Computed values

Compound  System  Method  Remark  Result
slab of Pca2_1 Hf0.5Zr0.5O2(111) in contact on both sides with the (111) surface of short-circuited platinum electrodes  6 cation planes thick, ordered alloy, fcc Pt strained to fit the film, abrupt single-domain model, polarization counted from cubic fluorite, with Y in place of all the outermost cations and 1/2 O removed for each outermost cation at its top interface  PBEsol with a finer k-mesh on r2SCAN+rVV10 geometries  not checked against measurements; an electrode reconstructed  up-polarity energy with respect to down polarity 0.04 J/m^2
a shorted capacitor of polar (Pca21) ZrO2 (001) between Ti-ended TiN(111) electrodes  8 cation planes thick, rock-salt TiN strained to fit the film, abrupt single-domain model, polarization counted from cubic fluorite, with 1/2 O removed and 1/2 F added for each outermost cation at its top interface  LDA on r2SCAN+rVV10 geometries  not checked against measurements  up-polarity energy with respect to down polarity -0.16 J/m^2
ferroelectric o-phase (Pca21) ZrO2 (111) layer between two grounded Ru (0001) contacts  6 cation planes thick, hcp Ru strained to fit the film, abrupt single-domain model, polarization counted from cubic fluorite, with 1/2 O added and 1/2 H added for each outermost cation at its top interface  PBEsol with a finer k-mesh on r2SCAN+rVV10 geometries  not checked against measurements  up-polarity energy with respect to down polarity -0.45 J/m^2
shorted capacitor of wurtzite Al0.67Sc0.33N (0001) on W(110) and under Al(111)  8 cation planes thick, ordered alloy with zigzag chains of the rarer cation, bcc W and fcc Al strained to fit the film, abrupt single-domain model  PBEsol with a finer k-mesh on r2SCAN+rVV10 geometries  not checked against measurements; an electrode reconstructed  up-polarity energy with respect to down polarity 0.23 J/m^2
shorted capacitor of polar (Pca21) Hf0.5Zr0.5O2 (001) on Ti-ended TiN(111) and under Mo(110)  8 cation planes thick, ordered alloy, rock-salt TiN and bcc Mo strained to fit the film, abrupt single-domain model, polarization counted from cubic fluorite  PBEsol with a finer k-mesh on r2SCAN+rVV10 geometries  not checked against measurements  up-polarity energy with respect to down polarity -0.48 J/m^2
ferroelectric o-phase (Pca21) Hf0.5Zr0.5O2 (111) layer between two grounded Ru (0001) contacts  6 cation planes thick, ordered alloy, hcp Ru strained to fit the film, abrupt single-domain model, polarization counted from cubic fluorite, with V in place of all the outermost cations and 1/2 O added for each outermost cation at its top interface  r2SCAN+rVV10  not checked against measurements  up-polarity energy with respect to down polarity -0.49 J/m^2; V_top for equally stable P↑ and P↓ states (first order) 0.65 V